First-principles data

With harmonic transition-state theory on rev-vdW-DF2, we obtain for the reaction iPr-amd* + HI* → HiPr-amd* + I* on Cu(111) (HiPr-amd: N,N'-diisopropylacetamidine, iPr-amd: N,N'-diisopropylacetamidinate) (remark: this method missed its lab check on barriers; probably too high; no saddle, as the path falls straight to the products) a log10 of the forward rate constant in s⁻¹ at 200 °C, per site at unit coverages of 12.7, a log10 of the forward rate constant in s⁻¹ at 300 °C, per site at unit coverages of 12.8, a log10 of the forward rate constant in s⁻¹ at 400 °C, per site at unit coverages of 12.8 and a log10 kb (s⁻¹ per site, unit coverages) at 300 °C of -0.8.
With harmonic transition-state theory on optB88-vdW//rev-vdW-DF2, we obtain for the reaction CH2C* → CHC* + H* on Co/Si-terminated CoSi(100) (remark: the same calculation in rev-vdW-DF2 missed its lab check on barriers) a base-10 logarithm of the forward reaction rate constant in s⁻¹ at 200 °C of 4.5, a base-10 logarithm of the forward reaction rate constant in s⁻¹ at 300 °C of 6.0, a base-10 logarithm of the forward reaction rate constant in s⁻¹ at 400 °C of 7.1 and a log10 kb (s⁻¹ per site, unit coverages) at 300 °C of 9.8.
Calculations on the hexagonal MoSi2(10-11) surface reaction MoO(OH)Cl2(ad) + H(ad) → MoOCl2(ad) + H2O(ad) (Si termination) with harmonic transition-state theory on r2SCAN+rVV10//rev-vdW-DF2 (remark: the same calculation in rev-vdW-DF2 missed its lab check on barriers) yield a log10 of the forward rate constant in s⁻¹ at 200 °C, per site at unit coverages of -5.7, a log10 of the forward rate constant in s⁻¹ at 300 °C, per site at unit coverages of -2.4, a log10 of the forward rate constant in s⁻¹ at 400 °C, per site at unit coverages of -0.1 and a log10 kb (s⁻¹ per site, unit coverages) at 300 °C of 2.1.
With harmonic transition-state theory on rev-vdW-DF2, we obtain for Al(CH3)3I* dissociation into Al(CH3)2I* and CH3* on Mo(110) (remark: this method missed its lab check on barriers; an adsorbate has partly split; a pose with a barely broken bond is lower; a reactant or product has no intact minimum; further bonds break past the saddle) a base-10 logarithm of the forward reaction rate constant in s⁻¹ at 200 °C of 8.7, a base-10 logarithm of the forward reaction rate constant in s⁻¹ at 300 °C of 9.4 and a base-10 logarithm of the forward reaction rate constant in s⁻¹ at 400 °C of 9.8.
Calculations on the reaction Ir(cod)* → Ir* + cod* on Ir(111) (cod: 1,5-cyclooctadiene) with harmonic transition-state theory on optB88-vdW//rev-vdW-DF2 (remark: the same calculation in rev-vdW-DF2 missed its lab check on barriers; only an estimate, as no saddle converged) yield a base-10 logarithm of the forward reaction rate constant in s⁻¹ at 200 °C of -11.3, a base-10 logarithm of the forward reaction rate constant in s⁻¹ at 300 °C of -6.9, a base-10 logarithm of the forward reaction rate constant in s⁻¹ at 400 °C of -3.7 and a log10 kb (s⁻¹ per site, unit coverages) at 300 °C of 6.3.
With harmonic transition-state theory on RPBE//rev-vdW-DF2, we obtain for the reaction Ni(CH3CH(CH3)NC(CH2)NCH(CH3)CH3)(iPr-amd)* → Ni(iPr-amd)* + CH3CH(CH3)NC(CH2)NCH(CH3)CH3* on Ni/Si-terminated NiSi(111) (iPr-amd: N,N'-diisopropylacetamidinate) (remark: the barrier may be far too high, as the path may not begin at the reactant's lowest pose) a base-10 logarithm of the forward reaction rate constant in s⁻¹ at 200 °C of 11.4, a base-10 logarithm of the forward reaction rate constant in s⁻¹ at 300 °C of 11.9, a base-10 logarithm of the forward reaction rate constant in s⁻¹ at 400 °C of 12.2 and a log10 kb (s⁻¹ per site, unit coverages) at 300 °C of -7.7.
With harmonic transition-state theory on r2SCAN+rVV10//rev-vdW-DF2, we obtain for the reaction RuCl4* + H* → RuCl3* + HCl* on the Ru(0001) surface (remark: the same calculation in rev-vdW-DF2 missed its lab check on barriers; probably too high; only an estimate, as no saddle converged) a log10 of the forward rate constant in s⁻¹ at 200 °C, per site at unit coverages of -8.0, a log10 of the forward rate constant in s⁻¹ at 300 °C, per site at unit coverages of -3.7 and a log10 of the forward rate constant in s⁻¹ at 400 °C, per site at unit coverages of -0.6.
With harmonic transition-state theory on r2SCAN+rVV10//rev-vdW-DF2, we obtain for the conversion of adsorbed TiCl4 and adsorbed hydrogen into adsorbed TiCl3 and adsorbed HCl on N/Ti-terminated TiN(100) (remark: the same calculation in rev-vdW-DF2 missed its lab check on barriers; the saddle is only one stage's, and another may be higher; freeing the products takes more than this barrier; DFT didn't follow the whole path; a reactant or product has no intact minimum) a log10 of the forward rate constant in s⁻¹ at 200 °C, per site at unit coverages of -10.8, a log10 of the forward rate constant in s⁻¹ at 300 °C, per site at unit coverages of -6.4 and a log10 of the forward rate constant in s⁻¹ at 400 °C, per site at unit coverages of -3.4.
Calculations on the reaction CH3CH2O* → CH3CHO* + H* on W(110) with harmonic transition-state theory on r2SCAN+rVV10//rev-vdW-DF2 (remark: the same calculation in rev-vdW-DF2 missed its lab check on barriers) yield a base-10 logarithm of the forward reaction rate constant in s⁻¹ at 200 °C of 5.9, a base-10 logarithm of the forward reaction rate constant in s⁻¹ at 300 °C of 7.1, a base-10 logarithm of the forward reaction rate constant in s⁻¹ at 400 °C of 8.0 and a log10 kb (s⁻¹ per site, unit coverages) at 300 °C of 1.9.
Calculations on SiBrCl* dissociation into SiBr* and Cl* on the Si-terminated C49-TiSi2(021) surface (a < c < b) with harmonic transition-state theory on rev-vdW-DF2 (remark: this method missed its lab check on barriers) yield a base-10 logarithm of the forward reaction rate constant in s⁻¹ at 200 °C of 8.1, a base-10 logarithm of the forward reaction rate constant in s⁻¹ at 300 °C of 8.8, a base-10 logarithm of the forward reaction rate constant in s⁻¹ at 400 °C of 9.4 and a log10 kb (s⁻¹ per site, unit coverages) at 300 °C of 2.5.
With harmonic transition-state theory on RPBE//rev-vdW-DF2, we obtain for the reaction Ni(tmeda)Cl2* → Ni(CH3N(CH2)CH2CH2N(CH3)CH3)Cl2* + H* on Al/Ni-terminated NiAl(110) precovered with 12.2 Al per nm² (1.64 nm² cell, tmeda: tetramethylethylenediamine) (remark: an adsorbed state may be short-lived; it may split as it lands; only an estimate, as no saddle converged; may be too fast, as any rise to the separated fragments isn't counted; may be bound too weakly, as this method favours another spin) a base-10 logarithm of the forward reaction rate constant in s⁻¹ at 200 °C of -1.3, a base-10 logarithm of the forward reaction rate constant in s⁻¹ at 300 °C of 0.9 and a base-10 logarithm of the forward reaction rate constant in s⁻¹ at 400 °C of 2.5.
Calculations on the decomposition of surface-bound AlHCl to surface-bound AlH and chlorine adatom on Ni(111) with harmonic transition-state theory on r2SCAN+rVV10//rev-vdW-DF2 (remark: the same calculation in rev-vdW-DF2 missed its lab check on barriers) yield a base-10 logarithm of the forward reaction rate constant in s⁻¹ at 200 °C of 12.0, a base-10 logarithm of the forward reaction rate constant in s⁻¹ at 300 °C of 12.1, a base-10 logarithm of the forward reaction rate constant in s⁻¹ at 400 °C of 12.1 and a log10 kb (s⁻¹ per site, unit coverages) at 300 °C of 10.1.
Calculations on the reaction Rh(cod)(Cp)* → Rh(cyclo[CH2CH2CHCHCH2CHCHCH])(Cp)* + H* on Rh(111) (cod: 1,5-cyclooctadiene) with harmonic transition-state theory on RPBE//rev-vdW-DF2 (remark: the reactant is unbound in this method, so this means little) yield a base-10 logarithm of the forward reaction rate constant in s⁻¹ at 200 °C of 5.0, a base-10 logarithm of the forward reaction rate constant in s⁻¹ at 300 °C of 6.4 and a base-10 logarithm of the forward reaction rate constant in s⁻¹ at 400 °C of 7.5.
With harmonic transition-state theory on r2SCAN+rVV10//rev-vdW-DF2, we obtain for TaF5* → TaF4* + F* on the Si-terminated TaSi2(10-12) surface (remark: the same calculation in rev-vdW-DF2 missed its lab check on barriers; the barrier may be too low, as DFT didn't follow the whole path) a base-10 logarithm of the forward reaction rate constant in s⁻¹ at 200 °C of 7.4, a base-10 logarithm of the forward reaction rate constant in s⁻¹ at 300 °C of 8.2, a base-10 logarithm of the forward reaction rate constant in s⁻¹ at 400 °C of 8.7, a log10 kb (s⁻¹ per site, unit coverages) at 300 °C of 5.5 and a log10 of the reactive sticking coefficient at 300 °C of -0.5.
Calculations on SiF2I* → SiF2* + I* on the Si-terminated NbSi2(10-12) surface with harmonic transition-state theory on RPBE//rev-vdW-DF2 yield a base-10 logarithm of the forward reaction rate constant in s⁻¹ at 200 °C of 11.4, a base-10 logarithm of the forward reaction rate constant in s⁻¹ at 300 °C of 11.6, a base-10 logarithm of the forward reaction rate constant in s⁻¹ at 400 °C of 11.8 and a log10 kb (s⁻¹ per site, unit coverages) at 300 °C of 7.9.
With harmonic transition-state theory on rev-vdW-DF2, we obtain for the dissociation step c-CH(SiH2)CHCHCHCH(ad) → c-C5H5(ad) + SiH2(ad) on the Si-terminated (011) facet of PtSi (axis convention b < a < c) (remark: this method missed its lab check on barriers; a much lower path may exist) a base-10 logarithm of the forward reaction rate constant in s⁻¹ at 200 °C of 1.5, a base-10 logarithm of the forward reaction rate constant in s⁻¹ at 300 °C of 3.7, a base-10 logarithm of the forward reaction rate constant in s⁻¹ at 400 °C of 5.3 and a log10 kb (s⁻¹ per site, unit coverages) at 300 °C of 7.7.
With harmonic transition-state theory on RPBE//rev-vdW-DF2, we obtain for the reaction star-C4* → CCC* + C* on Ru/Si-terminated CsCl-type RuSi(110) (star-C4: three bare carbon atoms around a fourth) a base-10 logarithm of the forward reaction rate constant in s⁻¹ at 200 °C of 0.5, a base-10 logarithm of the forward reaction rate constant in s⁻¹ at 300 °C of 2.8, a base-10 logarithm of the forward reaction rate constant in s⁻¹ at 400 °C of 4.5 and a log10 kb (s⁻¹ per site, unit coverages) at 300 °C of 3.0.
Calculations on the reaction SiH3OC(CH3)(CHC(CH3)(O))* → SiH2OC(CH3)(CHC(CH3)(O))* + H* on Si-terminated NiSi2(111) with harmonic transition-state theory on optB88-vdW//rev-vdW-DF2 (remark: the same calculation in rev-vdW-DF2 missed its lab check on barriers; a lower, chelated state may have been missed) yield a base-10 logarithm of the forward reaction rate constant in s⁻¹ at 200 °C of 3.8, a base-10 logarithm of the forward reaction rate constant in s⁻¹ at 300 °C of 5.2 and a base-10 logarithm of the forward reaction rate constant in s⁻¹ at 400 °C of 6.3.
Calculations on the reaction Mo(cyclo[CCHCHCHCHCH])* → Mo* + cyclo[CCHCHCHCHCH]* on Mo/N-terminated β-Mo2N(001) with harmonic transition-state theory on RPBE//rev-vdW-DF2 yield a base-10 logarithm of the forward reaction rate constant in s⁻¹ at 200 °C of -1.2, a base-10 logarithm of the forward reaction rate constant in s⁻¹ at 300 °C of 1.3, a base-10 logarithm of the forward reaction rate constant in s⁻¹ at 400 °C of 3.1 and a log10 kb (s⁻¹ per site, unit coverages) at 300 °C of 5.9.
With harmonic transition-state theory on r2SCAN+rVV10//rev-vdW-DF2, we obtain for the reaction Al(Me-amd)Cl* → Al(Me-amd)* + Cl* on Al/Co-terminated CoAl(110) (Me-amd: N,N'-dimethylacetamidinate) (remark: the same calculation in rev-vdW-DF2 missed its lab check on barriers; the slab's lower magnetic state isn't used) a base-10 logarithm of the forward reaction rate constant in s⁻¹ at 200 °C of 11.1, a base-10 logarithm of the forward reaction rate constant in s⁻¹ at 300 °C of 11.4, a base-10 logarithm of the forward reaction rate constant in s⁻¹ at 400 °C of 11.6 and a log10 kb (s⁻¹ per site, unit coverages) at 300 °C of 9.5.
Calculations on the reaction Al(CH3)3* → Al(CH3)2* + CH3* on Al-terminated RuAl(100) precovered with 2.5 acac per nm² (1.61 nm² cell, acac: acetylacetonate) with harmonic transition-state theory on r2SCAN+rVV10//rev-vdW-DF2 (remark: the same calculation in rev-vdW-DF2 missed its lab check on clean surfaces' barriers; may be too fast, as any rise to the separated fragments isn't counted) yield a base-10 logarithm of the forward reaction rate constant in s⁻¹ at 200 °C of -4.7, a base-10 logarithm of the forward reaction rate constant in s⁻¹ at 300 °C of -1.8, a base-10 logarithm of the forward reaction rate constant in s⁻¹ at 400 °C of 0.3 and a log₁₀ of the reaction probability per gas-surface collision at 300 °C, without blocking by the layer of -5.7.
Calculations on CH3C(CH)CH2(a) → CH2C(CH)CH2(a) + H(a) on IrAl(110)-Al/Ir with harmonic transition-state theory on RPBE//rev-vdW-DF2 yield a base-10 logarithm of the forward reaction rate constant in s⁻¹ at 200 °C of 2.6, a base-10 logarithm of the forward reaction rate constant in s⁻¹ at 300 °C of 4.3, a base-10 logarithm of the forward reaction rate constant in s⁻¹ at 400 °C of 5.5 and a log10 kb (s⁻¹ per site, unit coverages) at 300 °C of 9.0.
With harmonic transition-state theory on RPBE//rev-vdW-DF2, we obtain for the reaction Si3H8* → SiH3SiHSiH3* + H* on Si-terminated CoSi2(111) precovered with 6.3 CH2CHCH2 per nm² (A = 1.12 nm²) (remark: the surface itself rearranges; the search may have missed a lower arrangement of the layer; the barrier may be too low, as DFT didn't follow the whole path; the reactant is unbound in this method, so this means little) a base-10 logarithm of the forward reaction rate constant in s⁻¹ at 200 °C of -18.7, a base-10 logarithm of the forward reaction rate constant in s⁻¹ at 300 °C of -13.5 and a base-10 logarithm of the forward reaction rate constant in s⁻¹ at 400 °C of -9.9.
Calculations on AlF2I_ad → AlF2_ad + I_ad on Al-terminated γ-TiAl (110) with harmonic transition-state theory on RPBE//rev-vdW-DF2 yield a base-10 logarithm of the forward reaction rate constant in s⁻¹ at 200 °C of 10.4, a base-10 logarithm of the forward reaction rate constant in s⁻¹ at 300 °C of 10.8, a base-10 logarithm of the forward reaction rate constant in s⁻¹ at 400 °C of 11.1, a log10 kb (s⁻¹ per site, unit coverages) at 300 °C of 11.9 and a log10 of the reactive sticking coefficient at 300 °C of 0.0.